Computed values

At the r2SCAN+rVV10 level, a film of yttrium scandate (110) on zinc oxide (10-10) shows a W_sep of 1.62 J/m2, a minimum atom–atom distance between film and substrate of 1.96 angstrom and an interfacial dipole of -0.873 eV.

According to r2SCAN+rVV10 with HSE06 band edges, C2/m As2Te3(001) on R-3m Bi2Te2Se(0001) has a VBO (As2Te3 − Bi2Te2Se) of 0.629 eV and a CBO (As2Te3 − Bi2Te2Se) of 0.998 eV.

At the r2SCAN+rVV10 level, P-4m2 CdZnTe2(100) [zincblende (110)] on P-3m1 BaMg2P2(10-11) shows a W_sep of 0.541 J/m2, a minimum atom–atom distance between film and substrate of 2.70 angstrom and an interfacial dipole of 1.92 eV.

According to r2SCAN+rVV10, a film of Ti2GaN(0001) on CaPdF6(01-12) has a minimum atom–atom distance between film and substrate of 2.07 angstrom and an interfacial dipole of -2.37 eV.

According to r2SCAN+rVV10, a film of barium molybdate (101) on tantalum(V) nitride (001) has a W_sep of 1.53 J/m2, a minimum atom–atom distance between film and substrate of 2.01 angstrom and an interfacial dipole of -1.38 eV.

According to r2SCAN+rVV10, a film of palladium monosilicide (111) on LaMg(110) has a W_sep of 2.94 J/m2, a minimum atom–atom distance between film and substrate of 2.65 angstrom and a contact potential difference Φ(PdSi) − Φ(LaMg) of 1.28 eV.

According to r2SCAN+rVV10 with HSE06 band edges, a vertical tungsten disulfide/GeBi2Te4 heterostructure of monolayers has a CBO (WS2 − GeBi2Te4) of 0.921 eV.

According to HSE06 with spin–orbit coupling, the Zn0.125Cd0.875Se/Zn0.1875Cd0.1875Mg0.625S0.125Se0.875 heterojunction, strained to Zn0.25Cd0.75Se (001) has a CBO (Zn0.1875Cd0.1875Mg0.625S0.125Se0.875 − Zn0.125Cd0.875Se) of 0.823 eV, a VBO (Zn0.125Cd0.875Se − Zn0.1875Cd0.1875Mg0.625S0.125Se0.875) of 0.477 eV, a theoretical band gap of Zn0.125Cd0.875Se of 1.44 eV and a theoretical band gap of Zn0.1875Cd0.1875Mg0.625S0.125Se0.875 of 2.74 eV.

At the r2SCAN+rVV10 level, a film of silver thiophosphate (110) on Y6WO12(01-12) shows a W_sep of 1.03 J/m2, a minimum atom–atom distance between film and substrate of 2.18 angstrom and an interfacial dipole of 2.00 eV.

At the DFT-r2SCAN level, a HfTi/a-HfO2 stack (remark: a learned potential made the glass) shows a workfunction of the detached gate metal of 3.57 eV and an unrelaxed W_sep of 4.14 J/m2.

According to DFT-r2SCAN, Sc5O2 [C2/c] has an incompressibility of 102 GPa.

According to DFT-r2SCAN, melilite-type Ba2MgGe2O7 has a theoretical smallest direct gap of 4.53 eV.

According to r2SCAN+rVV10 with HSE06 band edges, a Pt6Si5(001) contact to NbBO4(100) (remark: this method failed a lab check: a barrier's change between two metals on one substrate) has an electron barrier height of 0.478 eV and a hole barrier height of 3.82 eV.

According to r2SCAN+rVV10 with HSE06 band edges, a Ti2AlN(0001) contact to gallium telluride (20-1) (remark: this method failed a lab check: a barrier's change between two metals on one substrate) has an electron barrier height of 1.14 eV and a hole barrier height of 0.515 eV.

At the r2SCAN+rVV10 with HSE06 band edges level, a vertical WTeS/WSeTe heterostructure of monolayers (remark: this method failed a lab check: barrier for holes) shows a VBO (WSeTe − WTeS) of 1.28 eV.

According to r2SCAN+rVV10, a film of ruthenium(0001) on Co2MnSi(111) has a W_sep of 4.50 J/m2, a minimum atom–atom distance between film and substrate of 2.30 angstrom and a contact potential difference Φ(Ru) − Φ(Co2MnSi) of 0.0721 eV.